Simulation summary

β-silicon nitride in P6$_{3}$/m, Au atom occupying a Si lattice site (AuSi), charge 0, spin 1/2, about C1 symmetry, nucleus: N with 3 Si at 1.78 to 1.81 Å, 3.15 Å from the atom with the most spin | PBEsol on HSE06 geometries (remark: the ground state is unsure) | isotropic ¹⁴N hyperfine coupling a: 4.09 MHz | axial ¹⁴N hyperfine coupling b (A∥ = a + 2b): 1.37 MHz | quadrupole coupling eQVzz/h of ¹⁴N: -1.11 MHz | net spin on the atom (in its Voronoi cell): 0.026 electrons